| formula | symmetry | method | remark | result |
|---|---|---|---|---|
| BaMg2Ge2 | I4/mmm | PBE | - | theoretical density 4.36 g/cm³; signed distance to the hull of all other phases (positive above) -14 meV/atom; cohesive energy 2.95 eV/atom; DOS(E_F) 0.29 per eV per atom |
| Ho3Ag4Sb4 | No. 215 | r2SCAN | 4f moments left out | net magnetization 0.00 μB/atom |
| NiPtS2 | No. 84 | r2SCAN | - | enthalpy of formation -0.47 eV/atom |
| VTc2O8 | No. 12 | r²SCAN+rVV10 | - | enthalpy of formation -1.77 eV/atom |
| Ta2NbPN | No. 63 | r2SCAN | - | net magnetization 0.00 μB/atom |
| laurionite-type Ba(OH)Cl | - | r²SCAN+rVV10 | - | theoretical density 4.44 g/cm³; signed distance to the hull of all other phases (positive above) -32 meV/atom; cohesive energy 4.59 eV/atom |
| V2OF3 | No. 63 | r2SCAN | - | enthalpy of formation -2.99 eV/atom |
| K3Ag2Te6 | No. 139 | r²SCAN+rVV10 | - | net magnetization 0.00 μB/atom |
| Ag4Cr5S10 | No. 12 | r²SCAN+rVV10 | - | theoretical density 4.65 g/cm³; signed distance to the hull of all other phases (positive above) 43 meV/atom; cohesive energy 3.99 eV/atom; DOS(E_F) 0.26 per eV per atom |
| MgCo6Si6 | P6/mmm | PBE | - | theoretical density 5.85 g/cm³; signed distance to the hull of all other phases (positive above) 98 meV/atom; cohesive energy 5.00 eV/atom; DOS(E_F) 0.39 per eV per atom |
| BaSrPtH6 | No. 55 | DD-r²SCANH with spin-orbit coupling | - | calculated VBM–CBM gap 2.50 eV |
| spinel CuFeCr4S8 | - | r2SCAN | - | enthalpy of formation -0.94 eV/atom |
| Y2Fe3Co14 | No. 166 | r2SCAN | - | enthalpy of formation -0.08 eV/atom |
| CsLiO | P21/m | r²SCAN+rVV10 | - | enthalpy of formation -1.56 eV/atom |
| Rb2LiScF6 | No. 225 | r²SCAN+rVV10 | - | theoretical density 3.99 g/cm³; signed distance to the hull of all other phases (positive above) -15 meV/atom; cohesive energy 4.93 eV/atom |
| Ba2CaB6O12 | No. 148 | G0W0 with the Bethe-Salpeter equation (from r²SCAN) | - | lowest direct exciton energy (G0W0+BSE) 7.45 eV; calculated excitonic binding energy entering the optical bandgap 1.06 eV |